First-principles data

When the PRuSb (110) surface in No. 31 (thickness t = 10.6 Å) is calculated with HSE06 hybrid DFT, the E_vac − EF is 4.65 eV.